Simulation summary

r2SCAN gives a He interstitial defect in Nb3Lu2N in P4/nmm an interstitial helium binding energy of -1.68 eV, a relaxation volume of one He interstitial of 7.0 Å³ and a change in total magnetization of the cell upon insertion of one He atom of 0.00 Bohr magnetons.
r2SCAN predicts that interstitial He in Si5O4N4 in Pmc21 has an interstitial helium binding energy of -0.28 eV, a relaxation volume of one He interstitial of 1.7 Å³ and a change in total magnetization of the cell upon insertion of one He atom of 0.00 Bohr magnetons.
r2SCAN predicts that a He interstitial defect in Nb3YO6 in P6322 (remark: in a cell of 20 atoms) has an interstitial helium binding energy of -0.44 eV and a relaxation volume of one He interstitial of 2.1 Å³.
r2SCAN gives a He interstitial defect in Rh5NaP3 in P4/nmm an interstitial helium binding energy of -0.64 eV, a relaxation volume of one He interstitial of 5.7 Å³ and a change in total magnetization of the cell upon insertion of one He atom of 0.00 Bohr magnetons.
r2SCAN gives a He interstitial defect in ordered Ge0.5Si2.5N4 in Pm an interstitial helium binding energy of -0.40 eV, a relaxation volume of one He interstitial of 0.6 Å³ and a change in total magnetization of the cell upon insertion of one He atom of 0.00 Bohr magnetons.
r2SCAN gives a He interstitial defect in Ta2Hf4AlN8 in I4/mmm an interstitial helium binding energy of -0.76 eV, a relaxation volume of one He interstitial of 1.3 Å³ and a change in total magnetization of the cell upon insertion of one He atom of 0.00 Bohr magnetons.
r2SCAN gives interstitial He in Hf2Ta6N9 in Amm2 an interstitial helium binding energy of -0.39 eV, a relaxation volume of one He interstitial of 1.1 Å³ and a change in total magnetization of the cell upon insertion of one He atom of 0.00 Bohr magnetons.
r2SCAN predicts that a He interstitial defect in ordered Hf0.75Zr2.25O in R32 (remark: in a cell of 16 atoms) has an interstitial helium binding energy of -2.41 eV and a relaxation volume of one He interstitial of 5.2 Å³.